Calculated properties

crystal & symmetry & system & theory & remark & result \\
\hline
alpha-aluminium oxide & - & Bi replacing Al, overall spin moment 1 μB when the defect charge is +1, 0 μB when it is 0 & HISS & such barriers missed their lab check, and real ones can be far lower & classical capture barrier from the configuration-coordinate curves (hole capture at charge 0) 1.09 eV; Marcus capture barrier (hole capture at charge 0) 0.78 eV \\
4H-SiC & - & complex formed by the carbon self-interstitial and the oxygen interstitial (C_i–O_i), total magnetic moment 0 μB for q = 0 and 1 μB for q = -1, metastable configuration at q = 0 & DD-r2SCAN & such barriers missed their lab check, and real ones can be far lower & classical capture barrier from the configuration-coordinate curves (electron capture at charge 0) 0.59 eV; Marcus capture barrier (electron capture at charge 0) 0.58 eV; classical capture barrier from the configuration-coordinate curves (hole capture at charge -1) 1.38 eV; Marcus capture barrier (hole capture at charge -1) 1.04 eV \\
diamond cubic Si & Fd-3m & B on Si's site next to interstitial Cr, net spin 4 μB at charge +1 and 5 μB at charge 0 & HSE06 hybrid DFT & from an extrapolated curve; such barriers missed their lab check, and real ones can be far lower & classical capture barrier from the configuration-coordinate curves (hole capture at charge 0) 0.03 eV \\
baddeleyite (ZrO2) & - & oxygen-site carbon (CO), O site with 3 Zr ligands, mean bond length 2.09 Å, net spin moment 2 μB when the charge is +2 and 1 μB when it is +1, metastable geometry at charge +2 & HISS & one charge is never the lowest (negative U); the host also self-traps holes; such barriers missed their lab check, and real ones can be far lower & classical capture barrier from the configuration-coordinate curves (hole capture at charge +1) 1.25 eV; Marcus capture barrier (hole capture at charge +1) 1.30 eV \\
o-HfO2 & Pca21 & oxygen-site carbon (CO), O site with 3 Hf ligands, mean bond length 2.10 Å, net spin moment 0 μB when the charge is 0 and 1 μB when it is -1, metastable geometry at charge -1 & HISS & a lower electronic state was found; one vibration describes it poorly; the carrier changes its orbital on the way; from an extrapolated curve; such barriers missed their lab check, and real ones can be far lower & classical capture barrier from the configuration-coordinate curves (electron capture at charge 0) 0.03 eV \\
GaAs & - & complex formed by gallium-site tin and an arsenic vacancy (SnGa–VAs), spin magnetic moments of 0 and 1 μB in charge states 0 and -1, respectively & r2SCAN meta-GGA & the same atoms are lower as another defect; such barriers missed their lab check, and real ones can be far lower & classical capture barrier from the configuration-coordinate curves (electron capture at charge 0) 0.04 eV; Marcus capture barrier (electron capture at charge 0) 0.03 eV \\
wurtzite ZnO & P63mc & In on Zn's site next to interstitial H, net spin 1 μB at charge +1 and 0 μB at charge 0, in a metastable form at charge 0 & DD-r2SCAN & one charge is never the lowest (negative U); the pair isn't bound at some charges; such barriers missed their lab check, and real ones can be far lower & classical capture barrier from the configuration-coordinate curves (electron capture at charge +1) 0.00 eV; Marcus capture barrier (electron capture at charge +1) 0.01 eV; classical capture barrier from the configuration-coordinate curves (hole capture at charge 0) 1.39 eV; Marcus capture barrier (hole capture at charge 0) 1.82 eV \\
rutile TiO2 & P42/mnm & titanium-site platinum (PtTi), spin magnetic moments of 1 and 0 μB in charge states +1 and 0, respectively & r2SCAN meta-GGA & depends on the cell's size; such barriers missed their lab check, and real ones can be far lower & classical capture barrier from the configuration-coordinate curves (electron capture at charge +1) 0.81 eV \\
AlN & - & aluminum-site potassium (KAl), spin magnetic moments of 0 and 1 μB in charge states +2 and +1, respectively & HISS & the spin is unsure; may be a broken-symmetry spin state; such barriers missed their lab check, and real ones can be far lower & classical capture barrier from the configuration-coordinate curves (hole capture at charge +1) 0.01 eV; Marcus capture barrier (hole capture at charge +1) 0.01 eV \\
CdTe & - & cadmium-site ruthenium (RuCd), spin magnetic moments of 0 and 1 μB in charge states +2 and +1, respectively & HISS & from an extrapolated curve; such barriers missed their lab check, and real ones can be far lower & classical capture barrier from the configuration-coordinate curves (electron capture at charge +2) 1.56 eV \\
GaN & - & complex formed by gallium-site cadmium and a gallium vacancy (CdGa–VGa), spin magnetic moments of 3 and 2 μB in charge states -1 and -2, respectively & DD-r2SCAN & the spin is unsure; the pair isn't bound at some charges; from an extrapolated curve; such barriers missed their lab check, and real ones can be far lower & classical capture barrier from the configuration-coordinate curves (electron capture at charge -1) 0.54 eV; classical capture barrier from the configuration-coordinate curves (hole capture at charge -2) 1.42 eV \\
rutile SnO2 & P42/mnm & tin-site nickel (NiSn), spin magnetic moments of 1 and 0 μB in charge states +1 and 0, respectively & HISS & such barriers missed their lab check, and real ones can be far lower & classical capture barrier from the configuration-coordinate curves (electron capture at charge +1) 0.76 eV; Marcus capture barrier (electron capture at charge +1) 0.72 eV; classical capture barrier from the configuration-coordinate curves (hole capture at charge 0) 0.00 eV; Marcus capture barrier (hole capture at charge 0) 0.00 eV \\